Simulation summary

Crystal & Symmetry & Theory & Result \\
\hline
beta-ZnMoO$_{4}$ & - & r2SCAN with independent particles and HSE06's gap, at long wavelengths & independent-particle birefringence Δn in the long-wavelength limit 0.195; independent-particle refractive index in the long-wavelength limit 2.32 \\
monoclinic CaLaTiWO$_{6}$ & Pc, #7 & r2SCAN+U with independent particles and r2SCAN+U's gap, at long wavelengths & independent-particle birefringence Δn in the long-wavelength limit 0.030; independent-particle refractive index in the long-wavelength limit 2.56 \\
orthorhombic NbMoO$_{4}$ & P2$_{1}$2$_{1}$2, #18 & r2SCAN+U with independent particles and r2SCAN+U's gap, at long wavelengths & independent-particle birefringence Δn in the long-wavelength limit 0.081; independent-particle refractive index in the long-wavelength limit 2.59 \\
orthorhombic GaO & Pnnm, #58 & r2SCAN with independent particles and HSE06's gap, at long wavelengths & independent-particle birefringence Δn in the long-wavelength limit 0.171; independent-particle refractive index in the long-wavelength limit 1.99 \\
trigonal Li$_{2}$MgSi$_{4}$Se$_{2}$S$_{2}$ & P-3m1, #164 & r2SCAN+rVV10 with independent particles and HSE06's gap, at long wavelengths & independent-particle birefringence Δn in the long-wavelength limit 0.092; independent-particle refractive index in the long-wavelength limit 2.63 \\
orthorhombic Nb$_{2}$V$_{4}$O$_{9}$ & Pbcn, #60 & r2SCAN+U with independent particles and r2SCAN+U's gap, at long wavelengths & independent-particle birefringence Δn in the long-wavelength limit 0.195; independent-particle refractive index in the long-wavelength limit 2.87 \\
Ga6Se5S4 & Pmmn & r2SCAN with independent particles and HSE06's gap, at long wavelengths & independent-particle birefringence Δn in the long-wavelength limit 0.098; independent-particle refractive index in the long-wavelength limit 2.43 \\
monoclinic CsAl$_{3}$Te$_{5}$ & P2$_{1}$/c, #14 & an independent-particle absorption spectrum (r2SCAN+rVV10, shifted to HSE06's gap) & independent-particle birefringence Δn in the long-wavelength limit 0.078; spread of the absorption onset energy E$_{onset}$ between polarisations 0.06 eV; independent-particle refractive index in the long-wavelength limit 2.42; high-frequency dielectric constant ε$_{∞}$ in the independent-particle approximation 5.83; calculated optical absorption edge minus bandgap 0.32 eV \\
trigonal Ba$_{5}$Sn$_{6}$O$_{15}$ & P-3m1, #164 & r2SCAN+rVV10 with independent particles and HSE06's gap, at long wavelengths & independent-particle birefringence Δn in the long-wavelength limit 0.008; independent-particle refractive index in the long-wavelength limit 2.06 \\
cubic HfSi & F-43m, #216 & r2SCAN with independent particles and G0W0's gap, at long wavelengths & independent-particle birefringence Δn in the long-wavelength limit 0.000; independent-particle refractive index in the long-wavelength limit 4.43 \\